DFT results

| crystal | space group | functional | calculated bandgap [eV] |
|---|---|---|---|
| ordered Cs₀.₅K₀.₅BBr₄ | P-3, no. 147 | DFT-HSE06 | 6.1 |
| TlV₂WO₈ | C2/m, no. 12 | r2SCAN+U | 0.0 |
| Ir(SH)S | P2₁/m, no. 11 | DFT-HSE06 | 2.3 |
| Cr₂MoO₈ | Cm, no. 8 | DFT-HSE06 | 2.7 |
| CsCuMgF6 | Imma | DFT-HSE06 | 3.6 |
| K3PaV2Se6 | C2/m | DFT-HSE06 | 2.2 |
| SnGe₄O₉ | C2, no. 5 | GW (G0W0 from r2SCAN) | 5.7 |
| La3YTi4O14 | R-3m | DFT-HSE06 | 4.5 |